DFT results

potassium terbium copper sulfide (KTb2CuS4) (Cmcm)
functional: DFT (r2SCAN)
rms vibrational amplitude of potassium along a single axis at T = 298 K: 0.131 Å
rms vibrational amplitude of terbium along a single axis at T = 298 K: 0.084 Å
rms vibrational amplitude of copper along a single axis at T = 298 K: 0.110 Å
rms vibrational amplitude of sulfur along a single axis at T = 298 K: 0.092 Å

yttrium scandium indium sulfide (Y2ScInS6) (R3)
functional: DFT (r2SCAN)
rms vibrational amplitude of yttrium along a single axis at T = 298 K: 0.098 Å
rms vibrational amplitude of scandium along a single axis at T = 298 K: 0.094 Å
rms vibrational amplitude of indium along a single axis at T = 298 K: 0.102 Å
rms vibrational amplitude of sulfur along a single axis at T = 298 K: 0.100 Å

PtGe2Te2S2 (C2/m)
functional: r2SCAN+rVV10
rms vibrational amplitude of platinum along a single axis at T = 298 K: 0.080 Å
rms vibrational amplitude of germanium along a single axis at T = 298 K: 0.096 Å
rms vibrational amplitude of tellurium along a single axis at T = 298 K: 0.088 Å
rms vibrational amplitude of sulfur along a single axis at T = 298 K: 0.111 Å

SrMnPtO6 (P312)
functional: DFT (r2SCAN)
rms vibrational amplitude of strontium along a single axis at T = 298 K: 0.092 Å
rms vibrational amplitude of manganese along a single axis at T = 298 K: 0.074 Å
rms vibrational amplitude of platinum along a single axis at T = 298 K: 0.068 Å
rms vibrational amplitude of oxygen along a single axis at T = 298 K: 0.094 Å

NaAuF4 (I4/mcm)
functional: DFT (r2SCAN)
rms vibrational amplitude of sodium along a single axis at T = 298 K: 0.132 Å
rms vibrational amplitude of gold along a single axis at T = 298 K: 0.098 Å
rms vibrational amplitude of fluorine along a single axis at T = 298 K: 0.130 Å

SrBi6O4(PO4)4 (P-1)
functional: DFT (r2SCAN)
rms vibrational amplitude of strontium along a single axis at T = 298 K: 0.098 Å
rms vibrational amplitude of bismuth along a single axis at T = 298 K: 0.089 Å
rms vibrational amplitude of phosphorus along a single axis at T = 298 K: 0.077 Å
rms vibrational amplitude of oxygen along a single axis at T = 298 K: 0.104 Å

yttrium ruthenium silicide (YRu2Si2) (I4/mmm)
functional: DFT (r2SCAN)
rms vibrational amplitude of yttrium along a single axis at T = 298 K: 0.078 Å
rms vibrational amplitude of ruthenium along a single axis at T = 298 K: 0.059 Å
rms vibrational amplitude of silicon along a single axis at T = 298 K: 0.066 Å

Ba4LuRe2O12 (R-3m)
functional: DFT (r2SCAN)
rms vibrational amplitude of barium along a single axis at T = 298 K: 0.088 Å
rms vibrational amplitude of lutetium along a single axis at T = 298 K: 0.060 Å
rms vibrational amplitude of rhenium along a single axis at T = 298 K: 0.058 Å
rms vibrational amplitude of oxygen along a single axis at T = 298 K: 0.096 Å